First-principles data

Calculations on the reaction F* + MoO2Cl2 → MoO2FCl2* (bound by one of its O in the place of that F) on TiN(111), with a full layer of F in the places of the next N (0.93 nm² cell) with optB88-vdW//r2SCAN+rVV10 (remark: r2SCAN+rVV10 missed its lab check on barriers; a higher saddle may lie on the way; the saddle may be that of another motion) yield an apparent barrier (transition state vs. separated reactants) of -0.28 eV.
With transition-state theory on optB88-vdW//r2SCAN+rVV10, we obtain for the reaction Hf(NMe2)4 → Hf(NMe2)3* + NMe2* (Hf(NMe2)4 = tetrakis(dimethylamido)hafnium) at a full inhibitor layer of diethyl disulfide (bound by Et2S2 → 2 C2H5S*; 2.5 per nm²), less one molecule per cell, on Ru (0001), bare (A = 1.57 nm², P = 10 Pa) (remark: not checked against measurements; the product can fall back, so it assumes a further step that takes 1 s; with estimated vibrations) a log10(net TOF / s⁻¹) at 150 °C, without competing reactions of -7.0, a log10(net TOF / s⁻¹) at 250 °C, without competing reactions of -9.5 and a log10(net TOF / s⁻¹) at 350 °C, without competing reactions of -11.2.
Calculations on H2 adsorbed on methylated amorphous SiO2 (a model of SiOCH), with 2.8 Si-CH3 and 1.4 OH per nm², carrying the product of O-H* + Ru(dmpd)2 → O-Ru(dmpd)* + Hdmpd (cell footprint 1.45 nm²) with transition-state theory on rev-vdW-DF2//r2SCAN+rVV10 (remark: not checked against measurements; one patch of a glass that a learned potential made; the precursor's own reaction is doubtful; the slab may have a lower form) yield an Arrhenius desorption activation energy of the intact molecule at 250 °C of 0.33 eV, a log10 of the first-order rate constant for molecular desorption in s⁻¹ at 150 °C of 11.4, a log10 of the first-order rate constant for molecular desorption in s⁻¹ at 250 °C of 12.2, a log10 of the first-order rate constant for molecular desorption in s⁻¹ at 350 °C of 12.7 and a log10 of the first-order rate constant for molecular desorption in s⁻¹ at 450 °C of 13.0.
Calculations on the reaction Ru(tmm)(CO)3 → Ru(tmm)(CO)2* + CO (Ru(tmm)(CO)3 = tricarbonyl(trimethylenemethane)ruthenium) at a full inhibitor layer of aniline (bound by aniline → aniline*; 3.3 per nm²) on a-HfO₂ (F coverage: 6.7 nm⁻²) (cell footprint 1.19 nm²) with rev-vdW-DF2//r2SCAN+rVV10 (remark: not checked against measurements; one patch of a glass that a learned potential made; the slab has a lower form) yield a reaction energy from the separated reactants to the adsorbed products of 1.56 eV and an overall reaction energy, separated reactants to separated products of 1.69 eV.
Calculations on HfI4 adsorbed on a full inhibitor layer of butanethiol (bound by BuSH → C4H9S* + ½ H2; 6.1 per nm²), less one molecule per cell, on W (110), bare (A = 1.48 nm², P = 10 Pa) with transition-state theory on optB88-vdW//r2SCAN+rVV10 (remark: not checked against measurements; the reference layer relaxed to a lower form; with estimated vibrations) yield a log10(equilibrium coverage) of the molecularly adsorbed species at 250 °C, as a fraction of sites and with reactions neglected of -7.9.
With r2SCAN+rVV10, we obtain for tricarbonyl(trimethylenemethane)ruthenium adsorbed on a full inhibitor layer of butanoic acid (bound by nPrCOOH → C4H7O2* + ½ H2; 6.1 per nm²) on bare Cu(111) (1.48 nm² cell) (remark: not checked against measurements) an E_ads of the molecule (negative = bound) of -0.40 eV.